Simulation summary

reduced-density amorphous InGaZnO<sub>4</sub> (ρ = 5.53 g cm⁻³), O atom (neighbours Zn at 2.03 Å (which has 4 O), In at 2.05 Å (4 O), In at 2.10 Å (5 O); 2.81 Å from the defect) at an O vacancy holding one H (charge +1; as H on metal; the missing O was bonded to 3 In and 1 Ga; nearest metals Ga at 1.9 Å, In at 2.3 Å, In at 2.4 Å, In at 2.5 Å and In at 3.0 Å) by LAK on r2SCAN geometries (remark: such values missed their lab check; a learned potential made the glass) => ¹⁷O quadrupolar coupling constant C_Q 6.29 MHz, asymmetry η<sub>Q</sub> of the quadrupole coupling tensor 0.35